Calculations on substitutional K on the Zr site in amorphous Ru50Zr50 (averaged over sites) with r²SCAN (remark: not checked against measurements; a learned potential made the glass; only 1 site gave a value) yield an E_sub (vs. bulk K and bulk Zr) of 4.45 eV. With r²SCAN, we obtain for (001) cleavage through a layer of substitutional F on Si sites in MoSi2 (space group I4/mmm) (C11b structure, F sheet of 2.44 nm⁻² or 1 per 4 primitive surface cells, uncharged cell, fracture plane between atomic layers spaced 1.33 Å, Si outermost on each face, relaxed cleaved surface carrying the F) a work function φ (of the face with F) of 4.65 eV. With r2SCAN+rVV10, we obtain for antipolar orthorhombic (Pbca) ZrO2 with Er on 6.25% of the cation sites and compensating vacancies on 1.56% of the O sites (clamped to the polar phase's (001) plane at -2% biaxial strain, in its own lowest orientation, one quasi-random Zr30Er2O63 cell) (remark: not checked against measurements) a shortest lattice parameter of the pseudocubic cell of 4.974 Å, an intermediate edge length of the pseudocubic cell of 5.173 Å and a longest pseudocubic axis of 5.281 Å. With LC-ωPBE-D3(BJ)/SMD//B3LYP-D4, we obtain for Ta–O bond cleavage in TaO(OH)2-OTaO(OH)2 (a cluster model of Ta2O5) by H3PO4 in aqueous solution (with 1 additional explicit H₂O, etchant 1 mol/L, path beginning with the incoming ligand binding to the metal) (remark: this method missed its lab check; includes the metal's uptake of water; the metal may hold too few waters; forms with a further bridge, which can be much lower, were left out) a G_rel of the reactant complex (RC) at 25 °C, with the infinitely separated reactants set to zero of -34.8 kJ/mol, a G(first intermediate) − G(separated reactants) at 25 °C (intermediate with the bond intact and a new non-water group on the metal) of -84.1 kJ/mol, a ΔG‡ of TS2 (Ta–O bond making with H transfer, 25 °C) measured from the separated reactants of -75.8 kJ/mol, a relative free energy of the bond-intact second intermediate bearing a new non-aqua ligand on the metal (25 °C, sum of isolated reactants set to zero) of -101.3 kJ/mol, a Gibbs energy ΔG of the Ta–O bond-breaking transition state TS3 at 25 °C referenced to infinitely separated reactants of -35.9 kJ/mol and a G(product complex) − G(separated reactants) at 25 °C of -49.1 kJ/mol.